Simulation summary

HSE gives an O vacancy with added 2 H near the interface of amorphous SiO2 on amorphous InGaZnO4 (model 2) (0.5 Å into the amorphous InGaZnO4 from interface 2) (remark: one site in one model; the glass itself may hold the carrier; the passivant doesn't stay bonded at the defect; a nearby site is lower; a lower state of another sort isn't counted; includes a wider rearrangement of the stack; an unsure charge correction; this method missed its lab check) an E$_{t}$ − E$_{v}$ (+4/+2), a-InGaZnO$_{4}$ of 2.53 eV. HISS gives N on O's site near the interface of amorphous Al2O3 on amorphous InGaZnO4 (0.2 Å into the amorphous InGaZnO4 from interface 1) (remark: one site in one model; the glass itself may hold the carrier; includes a wider rearrangement of the stack; the same calculation in HSE06 missed its lab check) an E$_{t}$ − E$_{v}$ (+2/0), a-InGaZnO$_{4}$ of 2.91 eV and an E$_{t}$ − E$_{v}$ (+2/-1), a-InGaZnO$_{4}$ of 2.91 eV.